Simulation summary

1. bare Ru(0001) slab, surface Ru atom (bonded to 9 Ru, and to Cl of the adsorbate; level with the adsorbate-free surface's top heavy atom; one of 2 alike) beside intact adsorbed SiMe2Cl2, adsorbate coverage of 0.99 per nm²: r2SCAN ΔSCF on r2SCAN+rVV10 geometries (remark: its lab check passed, but had no case like this; at best metastable, as a reacted form is lower) core-level Ru 3d5/2 binding energy (from the Fermi level, calibrated to one measured line) 279.69 eV, core-level Ru 3d5/2 binding-energy shift (relative to the substrate's own line) -0.31 eV, initial-state part of the Ru 3d5/2 shift (relative to the substrate's own line) -0.25 eV, final-state (screening) part of the Ru 3d5/2 shift (relative to the substrate's own line) -0.06 eV